formula & space group & system & functional & result \\
\hline
ZnCd$_3$O$_4$ & Imm2 & - & GGA-PBE & volume 15.0 Å³/atom \\
Nb$_3$Hf$_3$C$_4$ & P3m1 & pressure: 8 GPa & r2SCAN meta-GGA & volume 13.6 Å³/atom \\
SnSi3O8 & C2 & -1.2% biaxial strain in the (001) plane & GGA-PBEsol & lattice constant a 7.132 Å; lattice constant b 7.095 Å; lattice constant c 7.238 Å; density 3.001 g/cm³; mean distance to the nearest neighbour 1.652 Å; shortest distance from Sn to its first shell of neighbours 1.940 Å \\
AlBN$_2$ & Pmm2 & - & DFT-LDA & calculated smallest direct gap 2.398 eV \\